Simulation summary

Calculations on the (110) surface plane of cubic GeMg2 (terminated by half a plane of GeMg2, with GeMg2 beneath) with r²SCAN yield a tensile surface stress averaged over directions of 0.4 N/m.